Calculated properties

formula & symmetry & system & theory & remark & result \\
\hline
orthorhombic Li2CaAsP & Fmm2, no. 42 & Fmm2 order & PET-OMat-S (machine-learned potential) & - & volume 18.2 Å³ per atom \\
rhombohedral Sc2In2GaN5 & R3m, no. 160 & at 20 GPa & PBEsol & - & computed Eg 1.78 eV \\
rhombohedral Zn3InAlSe6 & R3, no. 146 & - & PBEsol & - & optical constant k at λ = 193 nm 2.333 \\
HfNbS3Te & P3m1 & +0.75% uniaxial strain along [1-100] & vdW-DF-cx & doubtful & density of states within about 0.2 eV of the Fermi energy 0.549 states/eV per atom \\
tetragonal CsRb2MnO4 & I-42m, no. 121 & at 1.5 GPa & LAK & - & max. atomic spin moment ms 1.749 Bohr magnetons \\
cubic NbRu7 & Fm-3m, no. 225 & - & RPA@r²SCAN & - & formation energy -0.02 eV/atom \\
triclinic ZrSeTe & P-1, no. 2 & on the lattice of ReSeTe & LDA & - & density of states within about 0.4 eV of the Fermi energy 0.415 states/eV per atom \\
rhombohedral Pb2CoTeO6 & R-3, no. 148 & +3.6% uniaxial strain along [0001] & HSE06 & - & computed Eg 3.42 eV \\
trigonal Cs2TaI6 & P-3m1, no. 164 & - & PBEsol & - & volume 40.6 Å³ per atom \\
In3Al2P4As & Imm2 & - & HSE06 & doubtful: it includes the strain energy of another functional's geometry & formation energy -0.46 eV/atom \\
hexagonal ZrCo5 & P6/mmm, no. 191 & - & EAM (force field) & - & volume 12.9 Å³ per atom \\
orthorhombic MgZr3Ir2NiIn2 & Amm2, no. 38 & - & LDA & - & density of states within about 0.2 eV of the Fermi energy 0.605 states/eV per atom \\
WMoS3Se & - & two-dimensional structure, -1% uniaxial strain in its plane, at right angles to a shortest lattice vector & GW (G0W0 from r²SCAN) & - & computed Eg 2.66 eV \\
tetragonal Rb2LiAuH6 & I4/mmm, no. 139 & +1% uniaxial strain along [100] & GLLB-SC & doubtful & me* 1.27 m_0 \\
LaCuO3 & R-3c & +1% biaxial strain in the (0001) plane & TASK & - & density of states within about 0.2 eV of the Fermi energy 0.248 states/eV per atom \\
monoclinic KHgO & C2/m, no. 12 & - & PBEsol+D3(BJ) & - & computed Eg 0.93 eV \\
CaB2Se4 & Cccm & - & r2SCAN & doubtful & hole effective mass (harmonic mean over directions) 0.532 m_0 \\
tetragonal HfSiO4 & I41/amd, no. 141 & -1.5% uniaxial strain along [110] & r2SCAN & doubtful & me* 1.64 m_0 \\
Ag2AsOF5 & Imm2 & +2% biaxial strain in the (001) plane & MS-PBEl & - & optical transition energy (median) 9.666 eV; E(ε) − E(0) 1.668 meV per atom; mean in-plane normal stress in the tension-positive convention 0.965 GPa \\
monoclinic C32H16O6 & P21/c, no. 14 & - & r²SCAN+D3(BJ) & - & lattice parameter a 7.416 Å; lattice parameter c 20.84 Å; mass density 1.530 g/cc; average nearest-neighbour interatomic distance 1.180 Å; conventional unit cell angle β 102.5 deg; distance from carbon to the closest atom in its first coordination shell 1.080 Å \\
tetragonal Rh2Co3 & I4/mmm, no. 139 & - & r2SCAN & - & net magnetization 1.52 μB per atom \\
orthorhombic Cd3HgSeS3 & Amm2, no. 38 & - & HSE03 & - & computed Eg 1.08 eV \\
orthorhombic Li2BeSiTe4 & Fmm2, no. 42 & - & SevenNet-0 (machine-learned potential) & - & E − E(I-4 ordering) 18.54 meV per atom \\
monoclinic Hf2Ti2Si3 & C2/m, no. 12 & - & MACE-MPA-0 (machine-learned potential) & - & formation energy -0.58 eV/atom \\
rhombohedral Sc2NO & R-3m, no. 166 & - & SevenNet-l3i5 (machine-learned potential) & - & volume 11.3 Å³ per atom \\
Zn6S5Se & P31m & - & r2SCAN & - & volume 20.1 Å³ per atom \\
trigonal InYAl2N4 & P3m1, no. 156 & - & LDA (VWN) & - & me* 0.22 m_0 \\
orthorhombic W5Sn & Cmmm, no. 65 & - & SOGGA & - & formation energy 0.28 eV/atom \\
cubic Zr4P & Pm-3m, no. 221 & - & PET-OMat-S (machine-learned potential) & - & GH 41.82 GPa; aggregate Young's modulus Y (VRH) 110.2 GPa; elastic modulus C11 224.4 GPa; elastic modulus C12 38.60 GPa; elastic modulus C44 22.87 GPa; Voigt-Reuss-Hill Poisson ratio ν_VRH 0.317 \\
hexagonal Fe3AlGe2 & P6/mmm, no. 191 & spins ferromagnetic & PBEsol+SOC & - & density of states within about 0.4 eV of the Fermi energy 0.648 states/eV per atom; max. atomic spin moment ms 1.463 Bohr magnetons; largest single-atom μ_orb (magnitude) 0.050 Bohr magnetons \\
Sc2TiBiO6 & R3 & - & MACE-MPA-0 (machine-learned potential) & - & formation energy -2.91 eV/atom \\
monoclinic Ba2InTe4 & P21/m, no. 11 & +3% biaxial strain in the (001) plane & r2SCAN & - & density of states within about 0.4 eV of the Fermi energy 0.106 states/eV per atom; E(ε) − E(0) 10.47 meV per atom; mean in-plane normal stress in the tension-positive convention 1.438 GPa \\